Calculated properties

gas-phase electron-impact dissociative ionization SiBrI3 + e⁻ → Br⁺ + SiI3 + 2e⁻ | r2SCAN-D4//ωB97X-D3(BJ) (remark: not checked against measurements) | minimum energy thermochemically required for the reaction at 0 K 15.27 eV
Si2H6 adsorbed on Si-terminated C54-TiSi2(111) precovered with 8.8 Br per nm², 1.36 nm² cell | r2SCAN+rVV10//rev-vdW-DF2 (remark: the same calculation in rev-vdW-DF2 missed its lab check on clean surfaces; the surface itself rearranges; an adsorbed state may be short-lived; the layer has a lower arrangement that the search missed; may include a further rebuilding of the surface; the layer is metastable; it binds differently on the clean surface) | adsorption energy penalty vs. the clean surface (positive = weaker binding) 0.31 eV
InGaZnO4 (R3m) with Sc on 6.25% of the In sites (7.7×10²⁰ cm⁻³), crystal with Ga and Zn in separate layers, periodic array of neutral dopants, at the undoped r2SCAN lattice, no spin-orbit coupling | LAK on r2SCAN geometries (remark: not checked against measurements) | mean position above Ev of the Sc d level in the conduction band 5.16 eV | onset of the Sc d band within the conduction band, measured from the valence band top 4.95 eV | upper edge of the Sc d level in the conduction band relative to the VBM 5.37 eV | fractional occupancy f of the Sc d resonance in the conduction band 0.0 % | Sc weight (Sc d level in CB) 62 %
a-In–Ga–Zn–O with cation ratio In:Ga:Zn = 3:2:1, In atom (bonded to 6 O; 2.94 Å from the defect) at interstitial H (charge +1; as a hydroxyl; nearest metals Ga at 2.4 Å, In at 2.6 Å, In at 2.9 Å, In at 2.9 Å and In at 3.1 Å) | r²SCAN (remark: not checked against measurements; a learned potential made the glass; includes a lasting rearrangement of the glass; without the cell's charged background, about 0.2 eV higher per unit of positive charge; with the core hole its sign may differ) | initial-state ΔBE(In 1s) vs. the In mean in the defect-free film -0.20 eV | ΔEB(In 1s, initial state) with respect to the same site in the defect-free cell 0.13 eV